First-principles data

Q: What does PET-OMAD-S (machine-learned potential) give for NbCaP$_2$ (R$\bar{3}$m, rhombohedral)?
A: The C$_{44}$ is 83.26 GPa, the Poisson's ratio (Hill) is 0.250, the longitudinal acoustic velocity (polycrystalline average) is 6.420 km s⁻¹, the polycrystalline shear wave velocity is 3.708 km s⁻¹ and the Debye temperature (elastic) is 460.8 K.

Q: What does LDA give for ordered Hf$_{0.5}$Zr$_{0.5}$S$_2$ (P$\bar{3}$m1, trigonal) (+1.5% biaxial strain in the (0001) plane)?
A: The strain-induced change in total energy is 4.529 meV atom⁻¹ and the ⟨σ$_∥$⟩ (tension positive) is 2.467 GPa.

Task: estimate the r2SCAN result for Cu$_4$PtCoMg$_2$ (I4/mmm, tetragonal) (remark: not the ground state).
Answer: density 8.708 g/cm3, mean nearest-neighbour distance 2.649 angstrom, length of lattice vector a 5.349 angstrom, c-axis lattice parameter 7.420 angstrom and average of the 12 shortest interatomic distances from the Co site 2.658 angstrom

Q: What does HLE17 give for Ag5BrI4 (I4/mmm) (-2% biaxial strain in the (110) plane)?
A: The calculated bandgap is 2.08 eV.

Q: What does PBEsol give for CuIrLa$_2$C (P4/mmm, tetragonal)?
A: The average volume per atom is 21.1 Å³ per atom.

Q: What does HSE06 give for ordered Cd$_{0.5}$Hg$_{0.5}$S$_{0.25}$Te$_{0.75}$ (Pmm2, orthorhombic)?
A: The calculated bandgap is 0.62 eV.

Q: What does r2SCAN+D3(BJ) give for ordered Zr$_{0.5}$Ti$_{0.5}$S$_{1.5}$Se$_{0.5}$ (Cm, monoclinic)?
A: The average volume per atom is 21.7 Å³ per atom.

Q: What does TM give for Sr2CuPdCl8 (Fmmm) (remark: not the ground state)?
A: The E$_{form}$ is -1.58 eV atom⁻¹.

Task: estimate the PBEsol result for Sb$_3$AlNAs$_3$ (Cm, monoclinic).
Answer: length of lattice vector a 15.29 angstrom, cell length b 3.867 angstrom, c-axis lattice parameter 6.479 angstrom, density 5.473 g/cm3, mean nearest-neighbour distance 2.350 angstrom and conventional unit-cell parameter β 91.18 °

Task: estimate the r2SCAN result for Sn3Ge2Si (Imm2).
Answer: average volume per atom 28.1 Å³ per atom

Task: estimate the HSE06 result for CuRuRhTa (F$\bar{4}$3m, cubic).
Answer: average DOS within approximately ±0.2 eV of the Fermi level 0.515 states/eV per atom, average Fermi velocity 5.227 10⁵ m/s, Hill-averaged shear modulus G$_H$ 88.00 GPa, Hill Young's modulus E$_H$ 236.2 GPa, C$_{11}$ 315.3 GPa and C$_{12}$ 216.8 GPa

Q: What does optB88-vdW give for CuNiAgTa (I$\bar{4}$m2, tetragonal) (on the lattice of TaRhNiCu)?
A: The total magnetic moment per atom is 0.00 μB per atom.

Task: estimate the MACE-MPA-0 (machine-learned potential) result for NbSi$_3$C$_4$ (Cm, monoclinic).
Answer: bulk modulus 187 GPa

Task: estimate the LDA result for K$_2$SeI$_4$ (I4/mmm, tetragonal).
Answer: average volume per atom 38.1 Å³ per atom

Q: What does HSE06 give for chalcopyrite Ga$_{0.5}$Al$_{0.5}$As (I$\bar{4}$2d, tetragonal)?
A: The calculated bandgap is 2.11 eV.

Q: What does r2SCAN give for cubic ZnSe (+2.25% uniaxial strain along [110], other dimensions held)?
A: The strain-induced change in total energy is 3.928 meV atom⁻¹ and the stress along the uniaxial loading direction (positive for tension) is 2.413 GPa.

Task: estimate the r2SCAN result for CaY3 (P4/mmm).
Answer: phonon contribution to the basal-plane electrical resistivity at 300 K 107.2 μΩ-cm, phonon-limited resistivity along the c axis at 300 K 124.7 μΩ-cm, electron-phonon coupling constant λ 0.620 and electron mean free path at 300 K 1.923 nm

Q: What does HSE06 give for Ir$_2$SrP$_2$ (P3$_2$21, trigonal)?
A: The calculated bandgap is 0.68 eV.

Q: What does LDA give for CaMgZn2Al (I-4m2) (remark: without LO-TO splitting)?
A: The highest-frequency Γ mode without LO–TO splitting is 304 cm-1.

Q: What does PBEsol give for Ta$_2$P$_3$ (P$\bar{6}$m2, hexagonal)?
A: The C$_{33}$ is 437.4 GPa, the C$_{44}$ is 103.8 GPa, the direction-averaged ω$_p$ is 3.166 eV, the intraband plasma frequency ω$_p$ (E ∥ ab) is 3.271 eV, the unscreened plasma frequency along c is 2.944 eV and the (ρλ)_avg over directions is 21.28 10⁻¹⁶ Ω m².

Q: What does MACE-MPA-0 (machine-learned potential) give for Ca3AlO (Pm-3m) (-0.5% uniaxial strain along [110])?
A: The average volume per atom is 22.9 Å³ per atom.

Task: estimate the TM result for RhZrHf$_4$ (P4/mmm, tetragonal).
Answer: average DOS within approximately ±0.2 eV of the Fermi level 1.008 states/eV per atom

Q: What does PET-MAD-S 1.6 (machine-learned potential) give for HfK$_2$BrI$_5$ (I4mm, tetragonal) (remark: without LO-TO splitting)?
A: The highest-frequency Γ mode without LO–TO splitting is 196 cm-1.

Task: estimate the HSE06 result for Ta$_3$HfC$_4$ (Cmmm, orthorhombic).
Answer: Debye temperature (elastic) 603.0 K